r2SCAN+rVV10 gives Si4O7S (R3m) a volumetric mass density of 1.56 g/cm3, an energy relative to competing phases of 68 meV/atom and a cohesive energy Ec of 6.22 eV per atom. r2SCAN+rVV10 gives CeAc2O4F2 (P-3m1) a volumetric mass density of 8.00 g/cm3, an energy relative to competing phases of 53 meV/atom and a cohesive energy Ec of 6.79 eV per atom. r2SCAN+rVV10 gives NbOF3 (niobium oxide trifluoride) (Imm2) a volumetric mass density of 4.30 g/cm3, an energy relative to competing phases of 71 meV/atom and a cohesive energy Ec of 5.67 eV per atom. r2SCAN+rVV10 gives Ca2Pd4Zn3Al3 (P6/mmm) a volumetric mass density of 6.23 g/cm3, an energy relative to competing phases of 28 meV/atom, a cohesive energy Ec of 3.87 eV per atom and a Fermi-level density of states of 0.48 per eV per atom.